Computed values

Calculations on MnGa2SbO8 (space group Cmmm) (at 20 GPa) with v2-sregTM yield a density of states within about 0.4 eV of the Fermi level of 0.187 states/eV per atom, a spin polarisation near the Fermi level of 76.12 % and a largest spin moment on one atom of 2.192 μB.
Calculations on trigonal ordered Hf0.5Zr0.5SeTe (space group P-3m1) (+1% biaxial strain in the (0001) plane, other dimensions held) with rev-vdW-DF2 yield a density of states within about 0.4 eV of the Fermi level of 0.262 states/eV per atom, an energy relative to the unstrained cell of 1.813 meV/atom and a mean in-plane stress, positive in tension of 1.038 GPa.
Calculations on Cu2Co2Al7 (space group C2/m) with DFT (PBEsol) yield a density of states within about 0.4 eV of the Fermi level of 0.350 states/eV per atom.
Calculations on orthorhombic ordered VTa0.5Nb0.5O4 (space group Cmm2) (spins ferromagnetic) with DFT-LDA yield a density of states within about 0.4 eV of the Fermi level of 0.440 states/eV per atom, a spin polarisation near the Fermi level of 88.27 % and a largest spin moment on one atom of 1.388 μB.
Calculations on orthorhombic ordered Ta0.5Nb0.5W0.5Mo0.5 (space group Imm2) with LAK yield a density of states within about 0.4 eV of the Fermi level of 0.741 states/eV per atom.
Calculations on ZrNb3Se8 (space group R-3m) (on the lattice of ZrTi3Se8) with r2SCAN+rVV10 yield a density of states within about 0.4 eV of the Fermi level of 0.543 states/eV per atom.
Calculations on rhombohedral Ag6BiO8Sb (space group R3) with DFT (PBEsol) yield a density of states within about 0.4 eV of the Fermi level of 0.428 states/eV per atom.
Calculations on orthorhombic Ba2MnSe4 (space group Fmmm) (-3% uniaxial strain along [100], other dimensions held) with r2SCAN meta-GGA (remark: not the ground state; doubtful: the average over energy may be far from the value at the Fermi level itself, and can even change the other way) yield a density of states within about 0.4 eV of the Fermi level of 0.631 states/eV per atom.
With DFT (PBEsol), we obtain for orthorhombic Hf2O8TiV (space group C222) (+2% biaxial strain in the (100) plane, other dimensions held) a density of states within about 0.4 eV of the Fermi level of 0.291 states/eV per atom, a spin polarisation near the Fermi level of 92.19 %, a largest spin moment on one atom of 0.831 μB, an energy relative to the unstrained cell of 11.95 meV/atom and a mean in-plane stress, positive in tension of 7.420 GPa.
Calculations on Cr3CP (space group Cmcm) (spins ferromagnetic) with DFT (PBEsol) yield a density of states within about 0.4 eV of the Fermi level of 1.014 states/eV per atom, a spin polarisation near the Fermi level of -0.38 % and a largest spin moment on one atom of 0.241 μB.
Calculations on orthorhombic Ge4Ni4Ti3 (space group Immm) (at 3 GPa) with r2SCAN meta-GGA (remark: doubtful: the average over energy may be far from the value at the Fermi level itself, and can even change the other way) yield a density of states within about 0.4 eV of the Fermi level of 0.537 states/eV per atom.
Calculations on orthorhombic HfNiTi (space group Pnma) with DFT-LDA (remark: doubtful: the average over energy may be far from the value at the Fermi level itself, and can even change the other way) yield a density of states within about 0.4 eV of the Fermi level of 0.971 states/eV per atom.
With SG4, we obtain for Pt3AgCu4In4 (space group P3m1) a density of states within about 0.4 eV of the Fermi level of 0.327 states/eV per atom.
Calculations on hexagonal NbSe6Te2W3 (space group P-6m2) (-0.8% uniaxial strain along [1-100]) with mBEEF yield a density of states within about 0.4 eV of the Fermi level of 0.243 states/eV per atom.
With DFT (PBEsol), we obtain for Sc8Fe3RuPd4 (space group I4/mmm) (at 3 GPa) a density of states within about 0.4 eV of the Fermi level of 0.437 states/eV per atom.
Calculations on monoclinic As3Bi3Nb4Ta2 (space group Cm) (+3% biaxial strain in the (100) plane, other dimensions held) with DFT (PBEsol) yield a density of states within about 0.4 eV of the Fermi level of 0.462 states/eV per atom, an energy relative to the unstrained cell of 36.28 meV/atom and a mean in-plane stress, positive in tension of 9.287 GPa.
Calculations on orthorhombic HfNb3Pt8 (space group Immm) with HSE06 hybrid DFT yield a density of states within about 0.4 eV of the Fermi level of 0.279 states/eV per atom.
Calculations on cubic AgBiSn (space group F-43m) with r2SCAN meta-GGA (remark: doubtful: the k-mesh, or the interpolation on it, may be too coarse) yield a density of states within about 0.4 eV of the Fermi level of 0.457 states/eV per atom.
Calculations on monoclinic ordered SrNiSn0.5Si1.5 (space group Cm) (+1.5% uniaxial strain along [100]) with r2SCAN+SOC yield a density of states within about 0.4 eV of the Fermi level of 0.427 states/eV per atom.
With r2SCAN+D3(BJ), we obtain for hexagonal HfN6Zr5 (space group P-62m) (on the lattice of HfZr5O6) a density of states within about 0.4 eV of the Fermi level of 0.438 states/eV per atom.
Calculations on trigonal ReS3SeW (space group P3m1) with HSE06+D3(BJ) yield a density of states within about 0.4 eV of the Fermi level of 0.220 states/eV per atom, a spin polarisation near the Fermi level of 70.45 % and a largest spin moment on one atom of 0.743 μB.
Calculations on orthorhombic Al3In3N3P2Sb (space group Pmm2) (+1% biaxial strain in the (100) plane) with r2SCAN meta-GGA yield a density of states within about 0.4 eV of the Fermi level of 0.219 states/eV per atom, an energy relative to the unstrained cell of 1.610 meV/atom and a mean in-plane stress, positive in tension of 1.406 GPa.
With r2SCAN+D3(BJ), we obtain for orthorhombic Se8SnW3 (space group Imm2) a density of states within about 0.4 eV of the Fermi level of 0.209 states/eV per atom.
With r2SCAN meta-GGA, we obtain for Y2Ge2Te7 (space group C2/m) (remark: doubtful: it relaxed to a cell whose proportions differ from the given one's by over 8%) a density of states within about 0.4 eV of the Fermi level of 0.384 states/eV per atom.